First-principles data

bare RuAl(110), C atom (in C4F3; bonded to C, and to 2 Ru and Al of the surface) of reacted hexafluorobutadiene (split into 3 × F (on Al and Ru) and C4F3 (on Al and Ru)), coverage 1.00 per nm² | r2SCAN+rVV10 (remark: other products may be lower) | bond length C-C 1.40 Å | shortest bond length C-Ru (to the surface) 1.88 Å | longest bond length C-Ru (to the surface) 2.12 Å | bond length C-Al (to the surface) 2.13 Å | height above the adsorbate-free surface's top heavy atom 1.3 Å
4H-carborundum, B atom occupying a Si lattice site adjacent to a C-on-Si antisite, 4H host, C1-symmetric defect of net charge +1 | HSE06 at r2SCAN's lattice (remark: the structure may be metastable in r2SCAN; the structure changed as it relaxed; further local modes may be missing) | bond length C-C (the shortest at the defect) 1.479 Å | mean distance from B to 3 C neighbours (for the defect's B) 1.630 Å